First-principles data

Task: estimate the r2SCAN meta-GGA result for tetragonal Pd₃MgLa₂P₄ in P-4m2.
Answer: occupation n_3p per P atom 3.8 and EF-referenced center of mass of the occupied P 3p partial DOS -3.96 eV

Task: estimate the r2SCAN+rVV10 result for Ta2Se3S in P-6m2.
Answer: magnetization M 0.25 μB per atom

Task: estimate the r2SCAN meta-GGA result for orthorhombic ordered Hf₀.₅Zr₀.₅Ni in Amm2.
Answer: second-order elastic constant C11 223 GPa, second-order elastic constant C12 135 GPa, second-order elastic constant C13 129 GPa, second-order elastic constant C22 207 GPa, second-order elastic constant C23 106 GPa and second-order elastic constant C33 227 GPa

Q: What does r2SCAN meta-GGA give for tetragonal SnGa₂Ni₉ in P4/mmm?
A: The absorption cross section per unit volume of a small sphere in water from 400 to 700 nm is 19 μm²/μm³ and the absorption cross section per unit volume of a small sphere in water from 700 to 1350 nm is 2.8 μm²/μm³.

Task: estimate the r2SCAN+rVV10 result for monoclinic Ba₆AsS₃Br₂ in C2/m.
Answer: computed E_gap 0.00 eV

Q: What does r2SCAN meta-GGA give for orthorhombic Ta₂O₅ (ditantalum pentoxide) in Pbam?
A: The ⟨V_Bader⟩(Ta) is 10.8 Å^3 and the ⟨V_Bader⟩(O) is 17.7 Å^3.

Task: estimate the r2SCAN meta-GGA result for Nd2Fe2Si2C in C2/m.
Answer: EFG tensor eigenvalue Vzz for Fe -2.85 ×10²¹ V/m², EFG asymmetry parameter η at the Fe site 0.46, EFG tensor eigenvalue Vzz for Si 4.30 ×10²¹ V/m², EFG asymmetry parameter η at the Si site 0.61, EFG tensor eigenvalue Vzz for C -2.74 ×10²¹ V/m² and EFG asymmetry parameter η at the C site 0.33

Task: estimate the r2SCAN meta-GGA result for hexagonal Zn₆Ag₉Sr₂ in P6/mmm.
Answer: formation energy from the elements -0.08 eV/atom

Task: estimate the r2SCAN meta-GGA result for hexagonal In₆Pd₄Sr in P-6m2.
Answer: density of states at the Fermi energy 0.33 per eV per atom

Task: estimate the r2SCAN+U result for rhombohedral NpInTl₂I₆ in R3.
Answer: average net Bader charge per Tl atom 0.64 e, average net Bader charge per In atom 0.68 e, average net Bader charge per Np atom 1.85 e and average net Bader charge per I atom -0.63 e

Q: What does r2SCAN meta-GGA give for tetragonal AgMg₅Sc₄ in P4/mmm?
A: The Sc 3d projected DOS at the Fermi level (states/eV per Sc atom) is 1.41 and the Ag 4d projected DOS at the Fermi level (states/eV per Ag atom) is 0.021.

Task: estimate the r2SCAN meta-GGA result for tetragonal Ir₂Ta₂Ca in I4/mmm.
Answer: occupation n_5d per Ta atom 4.0, EF-referenced center of mass of the occupied Ta 5d partial DOS -3.05 eV, occupation n_5d per Ir atom 7.9 and EF-referenced center of mass of the occupied Ir 5d partial DOS -3.86 eV